Q: What does r2SCAN give for the tetragonal Cu2NiMo(110) surface [P4mm] (3.7 Å thin film)?
A: The WF is 4.54 eV.